Simulation summary

LiGeO2F in Pnma, #62 | r²SCAN+rVV10 | energy of formation -2.34 eV/atom
Sc6Nb3C8 in P-31m | r2SCAN | energy of formation -0.69 eV/atom
InTlTeO6 in P42nm, #102 | r²SCAN+rVV10 | energy of formation -1.30 eV/atom
NbMgO3 in R3c, #161 | r2SCAN | energy of formation -2.79 eV/atom
Ag3TaS4 in P-43m | r2SCAN | energy of formation -0.58 eV/atom
Gd17Bi7O36 in P3m1 | r2SCAN | energy of formation -2.96 eV/atom
LaOSe in P21/c, #14 | HSE06 | energy of formation -2.67 eV/atom
Ti16Lu15PbO56 in Cm, #8 | r2SCAN | energy of formation -3.51 eV/atom